At the r²SCAN-D4//PBE0-D3(BJ) level, the gas-phase reaction SbMe3 + H2O → SbMe2(OH) + CH4 (remark: not checked against measurements) shows an enthalpy of reaction at 298 K of -50.6 kJ/mol.
According to PBE0-D3(BJ), the gas-phase reaction Ti(NHMe)4 → TiH(NHMe)3 + HN=CH2 (remark: not checked against measurements) has an enthalpy of reaction at 298 K of 213.5 kJ/mol and a reaction entropy ΔSr (298 K, 1 bar) of 159 J/(mol K).
According to r²SCAN-D4//PBE0-D3(BJ), the gas-phase reaction Si3H8 → SiH3SiH2 + SiH3 (remark: not checked against measurements) has an enthalpy of reaction at 298 K of 290.9 kJ/mol.
According to r²SCAN-D4//PBE0-D3(BJ), the gas-phase reaction RhF3 + SiH4 → RhHF2 + SiH3F (remark: not checked against measurements) has an enthalpy of reaction at 298 K of -180.5 kJ/mol.
According to optB88-vdW//PBE0-D3(BJ), the gas-phase reaction Ni(Me-amd)2 → Ni(Me-amd)(CH3) + CH3NCNCH3 (Me-amd: N,N'-dimethylacetamidinate) (remark: not checked against measurements; a ground state's spin is unsure) has an enthalpy of reaction at 298 K of 265.9 kJ/mol.
At the r²SCAN-D4//PBE0-D3(BJ) level, the gas-phase reaction BMe2(NMe2) → BHMe2 + MeN=CH2 (remark: not checked against measurements) shows an enthalpy of reaction at 298 K of 229.6 kJ/mol.
At the ωB97M(2)//PBE0-D3(BJ) level, the gas-phase reaction Zr(CH3O)(MeCp)2(CH3) → Zr(CH3O)(MeCp)2 + CH3 (remark: not checked against measurements) shows an enthalpy of reaction at 298 K of 252.5 kJ/mol.
At the CCSD(T)//ωB97X-D3(BJ) level, the gas-phase reaction GeCl4 + HCOOH → GeCl3OCHO + HCl shows a ΔH_rxn at 298 K of 26.4 kJ/mol.
At the ωB97M-V//PBE0-D3(BJ) level, the gas-phase reaction Ge(OiPr)2 → GeH(OiPr) + Me2CO (remark: not checked against measurements) shows an enthalpy of reaction at 298 K of 155.0 kJ/mol, a reaction free energy at 298 K and 1 bar of 101 kJ/mol, a reaction free energy at 500 K and 1 bar of 63 kJ/mol and a reaction free energy at 700 K and 1 bar of 24 kJ/mol.
At the ωB97M-V//ωB97X-D3(BJ) level, the gas-phase reaction WCl5 + C6H5OH → W(OC6H5)Cl4 + HCl (second reactant: a molecular model of a phenolic hydroxyl; surface modeled: an oxidised carbon mask, or a resist) (remark: not checked against measurements; strong spin-orbit coupling is left out) shows a ΔH_rxn at 298 K of -31.1 kJ/mol, a reaction free energy ΔG at 100 °C and 1 bar of -24.6 kJ/mol, a reaction free energy ΔG at 200 °C and 1 bar of -22.0 kJ/mol, a reaction free energy ΔG at 300 °C and 1 bar of -19.5 kJ/mol and a reaction free energy ΔG at 400 °C and 1 bar of -16.8 kJ/mol.
At the CCSD(T)//ωB97X-D3(BJ) level, the gas-phase reaction MoOCl4 + HOSiH2OSiH2OH → MoO(OSiH2OSiH2OH)Cl3 + HCl (second reactant: a molecular model of a pair of neighbouring silanols; surface modeled: silica) (remark: not checked against measurements; the new group bends back onto the metal, which a surface may not allow) shows a ΔH_rxn at 298 K of -62.8 kJ/mol.
According to RPBE//PBE0-D3(BJ), the gas-phase reaction SiCl3OCH(CH2N(CH3)2)(CH3) → CH3CHCHN(CH3)CH3 + SiCl3OH (remark: not checked against measurements) has an enthalpy of reaction at 298 K of -17.9 kJ/mol.
At the PW6B95-D3(BJ)//ωB97X-D3(BJ) level, the gas-phase ligand exchange Mo(CH2CHCH2)Cp(CO)2 + AlCl3 → MoCpCl(CO)2 + Al(CH2CHCH2)Cl2 (remark: not checked against measurements) shows a ΔH_rxn at 298 K of 152.1 kJ/mol.
At the ωB97M-V//PBE0-D3(BJ) level, the gas-phase reaction RuCpEt(CO)2 + SiH4 → RuCpH(CO)2 + SiH3Et (remark: not checked against measurements) shows an enthalpy of reaction at 298 K of -65.8 kJ/mol, a reaction free energy at 298 K and 1 bar of -75 kJ/mol, a reaction free energy at 500 K and 1 bar of -82 kJ/mol and a reaction free energy at 700 K and 1 bar of -89 kJ/mol.
At the r²SCAN-D4//PBE0-D3(BJ) level, the gas-phase reaction Si(OtBu)4 + HF → SiF(OtBu)3 + tBuOH (remark: not checked against measurements) shows an enthalpy of reaction at 298 K of -38.6 kJ/mol.
According to r²SCAN-D4//PBE0-D3(BJ), the gas-phase reaction HfEt4 + HF → HfEt3F + C2H6 has an enthalpy of reaction at 298 K of -251.4 kJ/mol.
At the ωB97M(2)//PBE0-D3(BJ) level, the gas-phase reaction TaI5 + H2O → TaI4(OH) + HI (remark: not checked against measurements) shows an enthalpy of reaction at 298 K of -0.9 kJ/mol.
At the PBE0-D3(BJ)//ωB97X-D3(BJ) level, the gas-phase ligand exchange SiH2Cl2 + Al(CH3)3 → SiHCl2CH3 + AlH(CH3)2 (remark: not checked against measurements) shows a ΔH_rxn at 298 K of -16.1 kJ/mol.
At the ωB97M(2)//PBE0-D3(BJ) level, the gas-phase reaction SiH3(NiPr2) + HF → SiH2F(NiPr2) + H2 shows an enthalpy of reaction at 298 K of -144.6 kJ/mol.
According to PBE0-D3(BJ), the gas-phase reaction Y(NiPr2)3 → YH(NiPr2)2 + iPrN=CMe2 (remark: not checked against measurements) has an enthalpy of reaction at 298 K of 184.6 kJ/mol and a reaction entropy ΔSr (298 K, 1 bar) of 223 J/(mol K).
At the CCSD(T)//ωB97X-D3(BJ) level, the gas-phase abstraction Al(CH3CH(CH3)O)(CH3)2 + CH3 → Al(CH3C(CH3)O)(CH3)2 + CH4 shows a ΔH_rxn at 298 K of -45.7 kJ/mol.
At the CCSD(T)//ωB97X-D3(BJ) level, the exchange reaction ScCl3(g) + Al(C2H5)3(g) → Sc(C2H5)Cl2(g) + Al(C2H5)2Cl(g) (remark: not checked against measurements) shows a ΔH_rxn at 298 K of 21.5 kJ/mol.
At the ωB97M-V//PBE0-D3(BJ) in PySCF level, the gas-phase reaction Rh(C2H4)2(acac) → Rh(C2H4)(acac) + C2H4 (acac: acetylacetonate) (remark: not checked against measurements) shows an enthalpy of reaction at 298 K of 162.9 kJ/mol.
At the r²SCAN-D4//PBE0-D3(BJ) level, the gas-phase reaction SiH2(NHtBu)2 + HF → SiHF(NHtBu)2 + H2 shows an enthalpy of reaction at 298 K of -156.5 kJ/mol.